hexagonal W3Mo2N5 in P-6m2, V_{W} (q = 0) (site 2 of 2), 40-atom host supercell by DFT-PBEsol -> density of states within about 0.4 eV of the Fermi energy 0.460 states/eV per atom
orthorhombic SnSiGe2 in Pmn21, In_{Sn}, 1 out of 8 by DFT (LDA) -> density of states within about 0.4 eV of the Fermi energy 0.098 states/eV per atom
MgGePb2N4 in I-4, Ag substituting for Ge, 1 in 4 by DFT-PBEsol -> density of states within about 0.4 eV of the Fermi energy 0.269 states/eV per atom
monoclinic ZrTiGe2Si2 in C2, Al_{Si} (14-fold site), 1 out of 12 by DFT-PBEsol -> density of states within about 0.4 eV of the Fermi energy 0.377 states/eV per atom
trigonal SrZn2Sb2 in P-3m1, Au_{Zn}, 1 out of 12 by DFT-PBE (remark: doubtful) -> density of states within about 0.4 eV of the Fermi energy 0.137 states/eV per atom
monoclinic Co2NiSi6 in C2/m, H_{i} (q = 0), 36-atom host supercell by DFT (LDA) -> density of states within about 0.4 eV of the Fermi energy 0.222 states/eV per atom
tetragonal AlGaP2 in P4/mmm, Al_{P} (q = 0) (next to 4 Al and 2 Ga), 32-atom host supercell by DFT-PBE -> density of states within about 0.4 eV of the Fermi energy 0.351 states/eV per atom
tetragonal nickel monoaluminide in P4/mmm, Fe_{Ni}, 6.25% Fe doping, -1% biaxial strain in the (001) plane by DFT-PBE -> density of states within about 0.4 eV of the Fermi energy 0.469 states/eV per atom
tetragonal NiPt3Si4 in I4mm, V_{Pt} (q = 0) (10-fold site), 32-atom host supercell by DFT-PBE -> density of states within about 0.4 eV of the Fermi energy 0.298 states/eV per atom
V5B2Pb in I4/mcm by DFT-PBEsol -> density of states within about 0.4 eV of the Fermi energy 0.642 states/eV per atom
monoclinic InB3P2Sb2 in Pm, Se_{Sb} (3-fold site), doped with 25% selenium by DFT-PBEsol -> density of states within about 0.4 eV of the Fermi energy 0.245 states/eV per atom
orthorhombic WTiGe2 in Pmm2, Ga_{Ge} (next to 6 Ge, 2 Ti and 4 W), doped with 25% gallium by DFT-r2SCAN -> density of states within about 0.4 eV of the Fermi energy 0.452 states/eV per atom
orthorhombic Sn2Si3CGe4 in Imm2, In_{Si} (site 3 of 3), 1 out of 9 by DFT-r2SCAN -> density of states within about 0.4 eV of the Fermi energy 0.152 states/eV per atom
rhombohedral FePdSi4 in R-3m by LDA (VWN) -> density of states within about 0.4 eV of the Fermi energy 0.370 states/eV per atom
trigonal LuSc2N3 in P-3m1, C_{N} (next to 6 Sc), doped with 8.33% carbon by DFT-PBEsol (remark: doubtful) -> density of states within about 0.4 eV of the Fermi energy 0.158 states/eV per atom
Ag3In in Cmmm, neutral Ag vacancy (site 1 of 2), under +0.5% of biaxial strain in the (110) plane, 32-atom cell by DFT-PBE -> density of states within about 0.4 eV of the Fermi energy 0.311 states/eV per atom
WVSe2Te2 in P-6m2 by DFT (LDA) -> density of states within about 0.4 eV of the Fermi energy 0.398 states/eV per atom, spin polarization near EF -16.85 %, largest atomic spin magnetic moment 0.790 Bohr magnetons
monoclinic Ga4Se3Te3 in Cm by PBE+D3 -> density of states within about 0.4 eV of the Fermi energy 0.252 states/eV per atom
AgCuCd in Imma by optB88-vdW -> density of states within about 0.4 eV of the Fermi energy 0.333 states/eV per atom
monoclinic Pt3TeS3Se2 in Cm by r2SCAN+rVV10 (remark: doubtful) -> density of states within about 0.4 eV of the Fermi energy 0.196 states/eV per atom
orthorhombic Si6C5Ge in Pmm2, V_{C} (q = 0) (site 1 of 3), 48-atom host supercell by r2SCAN+rVV10 -> density of states within about 0.4 eV of the Fermi energy 0.081 states/eV per atom
Pt2Pd2GeSn in Pmmm, In substituting for Pd, 12.5% In by DFT-PBEsol -> density of states within about 0.4 eV of the Fermi energy 0.309 states/eV per atom
trigonal Ni2In3 in P-3m1 by DFT-PBE -> density of states within about 0.4 eV of the Fermi energy 0.343 states/eV per atom
hexagonal tantalum digermanide in P6222 by DFT-PBE -> density of states within about 0.4 eV of the Fermi energy 0.327 states/eV per atom
bcc elemental chromium by optB86b-vdW -> density of states within about 0.4 eV of the Fermi energy 0.800 states/eV per atom
orthorhombic HfTa2Nb2C5 in Imm2 by DFT-PBE -> density of states within about 0.4 eV of the Fermi energy 0.313 states/eV per atom
NbMoRu2 in P4/mmm, V substituting for Nb, 1 in 8 by DFT-PBE -> density of states within about 0.4 eV of the Fermi energy 1.063 states/eV per atom
full-Heusler TiRu2Al, Ti_{Ru} (q = 0), 32-atom host supercell by rev-vdW-DF2 (remark: doubtful) -> density of states within about 0.4 eV of the Fermi energy 0.613 states/eV per atom
trigonal SnPt3S2Se6 in P3m1, V_{Pt} (q = 0) (site 1 of 3), 36-atom host supercell by optB88-vdW (remark: doubtful) -> density of states within about 0.4 eV of the Fermi energy 0.332 states/eV per atom
CaRh2 in Fd-3m, Pt substituting for Rh, 1 in 16 by DFT-PBE -> density of states within about 0.4 eV of the Fermi energy 0.985 states/eV per atom
cubic TaOs2Al in Fm-3m by DFT-PBE -> density of states within about 0.4 eV of the Fermi energy 0.068 states/eV per atom
cubic columbium in Im-3m by DFT-PBEsol (remark: doubtful) -> density of states within about 0.4 eV of the Fermi energy 1.347 states/eV per atom